Simulation summary

Compound; Space group; Case; Method; Remark; Result; experiment
CdCl2-type cadmium dibromide; -; -; rev-vdW-DF2; -; volume 29.1 Å³/atom; -
KBaSb; F-43m; -; HSE06 hybrid DFT; -; mean electron effective mass 0.23 m_e; -
InGaAl2NP3; Cm; -; GGA-PBEsol; -; volume 19.1 Å³/atom; -
alpha-iron disilicide; -; Ag-for-Si substitution (Ag_Si), sublattice concentration 1/16; r2SCAN+SOC; doubtful: it includes the strain energy of another functional's geometry; substitution energy 1.64 eV; -
trinickel boride (Ni3B); I-42m; -; PET-OMat-S (machine-learned potential); -; formation energy -0.22 eV/atom; Ni3B (orthorhombic, Pnma): formation enthalpy = -88.9 kJ/mol (298 K)
W3Ru; Pm-3n; -; r2SCAN meta-GGA; -; lattice constant a 4.980 Å; -
ZrNiZn3; P-1; Cd-for-Zn substitution (Cd_Zn) (6-fold site), sublattice concentration 1/18; BEEF-vdW; -; density of states within about 0.4 eV of the Fermi level 0.578 states/eV per atom; -
MnPt7Si2; I4/mmm; (100) surface plane, 7.9-Å-thick slab; HSE06 hybrid DFT; not the ground state; work function 5.05 eV; -
La2YIn3Te6; C2/m; (010) surface plane, 6.7-Å-thick slab; GGA-PBEsol; -; surface energy 0.58 J/m2; -
Ni2AuCuSn4; P-3m1; (10-10) surface plane, 10.5-Å-thick slab; GAM; -; density of states within about 0.2 eV of the Fermi level 0.536 states/eV per atom; -
BaPdSi3; I4mm; (100) surface plane, 8.7-Å-thick slab; r2SCAN meta-GGA; -; surface energy 0.79 J/m2; -
HfTa4VC4; P2/m; -; HSE06 hybrid DFT; -; density of states within about 0.4 eV of the Fermi level 0.254 states/eV per atom; -
Cs2MnF2Cl4; I4/mmm; (100) surface, 3.4 Å film; GGA-PBEsol; -; ionization energy 6.39 eV; -
Mg4PdAu2; R-3m; (0001) surface plane, 7.3-Å-thick slab; SOGGA; -; calculated band gap 0.00 eV; -
Si4Ge3Sn; Pmm2; P-for-Si substitution (P_Si) (next to 4 Ge), biaxially strained by +4.5% in the (010) plane ({110} in cubic notation), 25% replaced by phosphorus; GGA-PBEsol; -; "lattice constant a 4.187 Å; lattice constant b 7.789 Å; lattice constant c 5.907 Å; mean distance from the doped site to its 4 nearest neighbours 2.482 Å; change in volume per atom -1.019 %"; -
Pd6Au5Al; Immm; neutral Pd monovacancy (V_Pd) (next to 2 Al, 6 Au and 5 Pd), supercell of 24 atoms; HSE06 hybrid DFT; -; density of states within about 0.4 eV of the Fermi level 0.237 states/eV per atom; -